Calculated properties

| Crystal | Space group | Functional | Result |
|---|---|---|---|
| intermetallic Au6ZnIn | Fmmm | DFT (r2SCAN) | states at the Fermi level per eV per atom of its element (Au 5d) 0.094; states at the Fermi level per eV per atom of its element (Zn 3d) 0.007; states at the Fermi level per eV per atom of its element (In 5s) 0.17; states at the Fermi level per eV per atom of its element (In 5p) 0.41 |
| intermetallic Fe2NiPt8 | C2/m | DFT (r2SCAN) | plasma frequency 3.74 eV; rms Fermi velocity 3.35 ×10⁵ m/s; resistivity times mean free path 14.6 ×10⁻¹⁶ Ω m²; lowest plasma frequency 3.41 eV; highest plasma frequency 3.96 eV; resistivity times mean free path along best axis 12.8 ×10⁻¹⁶ Ω m² |
| intermetallic La2Zn5In | Cmcm | DFT (r2SCAN) | states at the Fermi level per eV per atom of its element (La 5d) 0.90; states at the Fermi level per eV per atom of its element (La 4f) 0.11; states at the Fermi level per eV per atom of its element (Zn 3d) 0.008; states at the Fermi level per eV per atom of its element (In 5s) 0.020; states at the Fermi level per eV per atom of its element (In 5p) 0.65 |
| TiTa2Si6 | C222 | DFT (r2SCAN) | mean Bader basin volume (Ti) 9.6 Å³; mean Bader basin volume (Ta) 14.0 Å³; mean Bader basin volume (Si) 15.1 Å³ |